DFT results

* Al3CuMn2 [Cmmm], (100) slab: DFT-r2SCAN γ_surf 1.67 J/m2
* MnP-type platinum monosilicide: r2SCAN with the RPA's correction mean energy of a vacancy set including the random-phase approximation correction 0.56 eV
* niobium trisulphide-HP: r2SCAN+rVV10 net spin moment 0.00 μB per atom
* TbPd2Sn [Fm-3m], (331) surface: DFT-r2SCAN work function Φ 3.29 eV
* BeZnGe2N4 [I-4], copper interstitial: DFT-r2SCAN (remark: with the framework broken) Cu binding energy (one added atom) -5.46 eV
* SnIr2Tb2 [C2/c], (11-1) slab: DFT-r2SCAN work function Φ 3.56 eV
* Sn2AgSb3 [Cc], (010) slab: DFT-r2SCAN (remark: on (010), O next to Sn, H to Sb) activation barrier E_a for dissociative adsorption of H2O(g) calculated with the r2SCAN functional 0.44 eV, kinetic barrier to dissociation of surface-bound H2O with the r2SCAN meta-GGA 1.00 eV, r²SCAN transition state energy for dissociative chemisorption of H2O 0.441 eV, r2SCAN energy of H2O fragments coadsorbed on neighboring sites -0.45 eV
* zirconium(III) nitride [P6_3/mmc], (10-12) slab: DFT-r2SCAN γ_surf 2.07 J/m2
* AlCdSbTe [R3m], (11-20) slab: r2SCAN+rVV10 electron affinity χ from a semilocal functional 3.72 eV, depth of the valence band maximum below the vacuum level in semilocal DFT 5.20 eV
* Zn2GeSe4 [I-42m]: DFT-HSE06 calculated minimum direct band gap 2.54 eV
* zinc aluminum telluride [I-4]: r2SCAN+rVV10 calculated density 4.91 g/cm³, energy relative to the most stable decomposition products -24 meV per atom, cohesive energy 3.29 eV per atom; vs lab value: density 4.95 g/cm³ (defect chalcopyrite (uncertain))
* wolframite-type scandium orthotantalate [P2/c], phosphorus substitutional on oxygen: r2SCAN, against HSE06's band edges peak emission energy E_em of the defect 2.25 eV, classical capture barrier height in the configuration coordinate diagram 1.31 eV
* TaHoRa2O6 [Fm-3m]: DFT-r2SCAN optical dielectric constant calculated with r2SCAN 4.32
* Ga2Pd2Mg7 [C2/m], (113) slab: DFT-r2SCAN work function Φ 3.80 eV
* AlCuPd2 [Fm-3m], neutral aluminum vacancy: DFT-r2SCAN net magnetic moment of the vacancy supercell relative to the pristine supercell 0.00 μB
* SnPb6O8 [F-43m]: DFT-HSE06 calculated minimum direct band gap 3.36 eV
* Zn7HgP8Se8S16 [C2]: G0W0 with spin-orbit coupling calculated bandgap 2.71 eV
* Au4Pd4Zr [I4/mmm]: DFT-r2SCAN calculated density 14.51 g/cm³, energy relative to the most stable decomposition products 20 meV per atom, cohesive energy 4.39 eV per atom, density of states at the Fermi level 0.23 per eV per atom
* KTl4Se2I [I4/mcm]: evGW0 calculated bandgap 1.11 eV
* TiFeSbO6 [P4_2nm]: DFT-HSE06 formation energy -2.09 eV per atom
* Zr27BC27 [P3m1], spin-unpolarized: DFT-r2SCAN volume 13.0 Å³ per atom
* AlGaSrSe4 [P4/nbm]: r2SCAN+rVV10 volume 26.5 Å³ per atom
* orthorhombic bismuth metasilicate [Cmc2_1], lead substitutional on bismuth: the study of a defect (r2SCAN, against HSE06's band edges, with one trapped carrier's self-interaction removed) dopant E_form (mid-gap Fermi level) 0.32 eV
* Ga8AsP7Se32 [I222], (013) slab: r2SCAN+rVV10 γ_surf 0.34 J/m2